Computed values

Crystal; Symmetry; System; Functional; Remark; Result; experiment
MgS; P6_3mc; -; LDA; -; "lattice constant a 3.973 Å; lattice constant c 12.85 Å; density 2.132 g/cm³; mean distance to the nearest neighbour 2.423 Å; shortest distance between two atoms 2.421 Å"; MgS (cubic, Fm-3m): density = 2.68 g/cm³ (theoretical density)
ordered Ta0.5Nb0.5SiC2; P3m1; -; PBEsol; -; density of states within about 0.4 eV of the Fermi level 0.368 states/eV per atom; -
C11b NbSi2; I4/mmm; -; PBE; doubtful: it includes the strain energy of another functional's geometry; formation energy -0.45 eV/atom; NbSi2 (P6222): formation enthalpy = -32.1 kcal/mol (298 K)
rock-salt PbSe; Fm-3m; (001) facet, 15.3 Å film; HSE06@PBE; -; ionization potential 4.63 eV; -
CdSe; Fm-3m; (001) facet, 17.0 Å film; PBEsol; -; surface energy 0.31 J/m2; -
K3BaSe2Cl; P4/mmm; S substitutional on Cl (S_{Cl}), 1 in 4; PBEsol; -; substitution energy 2.18 eV; -
PtPdTe4; P2_1/c; neutral Te on the Pd site (Te_{Pd}), 24-atom cell; rev-vdW-DF2; -; "mean outward shift of the defect site's first shell of neighbours 0.239 Å; largest shift of a host atom 0.261 Å"; -
Fe7Ru; P-6m2; neutral Fe vacancy (V_{Fe}) (site 3 of 3), 24-atom cell; LDA; doubtful: the cells may be in different spin or electronic states, so their differences needn't come from the stated change; density of states within about 0.4 eV of the Fermi level 1.501 states/eV per atom; -